Calculated properties

compound	system	method	remark	result
non-crystalline In–Ga–Zn oxide with [In]:[Ga]:[Zn] = 1:4:1	O atom (bonded to 1 In, 1 Ga and 1 Zn at 1.80 to 2.39 Å), quenched, defect-free, sample ID 8	HSE06 on r²SCAN geometries	such values missed their lab check; a learned potential made the glass; the sign means little, as η is near 1	quadrupole coupling C_Q of ¹⁷O 5.36 MHz
gallium zinc oxide (amorphous, 5 Ga per 1 Zn)	O atom (bonded to 3 Ga; 2.80 Å from the defect) at an O vacancy with one H 2.1 Å away (charge -1; as H on metal; the missing O was bonded to 3 Ga; the metals nearest to the vacant site are Ga at 1.5 Å, Ga at 1.7 Å, Ga at 2.5 Å, Ga at 3.5 Å and Zn at 3.5 Å)	DFT (r2SCAN)	such values missed their lab check; a learned potential made the glass; metals trap two of the electrons	quadrupole coupling C_Q of ¹⁷O 4.15 MHz; field-gradient asymmetry η 0.88